First-principles data

* tetragonal MgBaO2 in P4/nmm, Mn_Mg, at the chemical potential limit most favorable to the defect: r2SCAN with HSE06 band edges formation energy with Fermi level in mid gap -0.75 eV
* rhombohedral ZrY2CaO6 in R3, Nb_Zr, at the chemical potential limit most favorable to the defect: r2SCAN with HSE06 band edges formation energy with Fermi level in mid gap -0.65 eV
* rhombohedral Zn4TeSe3 in R3m, Te_i, at the chemical potential limit most favorable to the defect: r2SCAN+rVV10 with HSE06 band edges (remark: further charges may be stable) formation energy with Fermi level in mid gap 2.72 eV
* hexagonal SnSrSi3O9 in P-6c2, Gd_Sr, at the chemical potential limit most favorable to the defect: r2SCAN with HSE06 band edges formation energy with Fermi level in mid gap 0.67 eV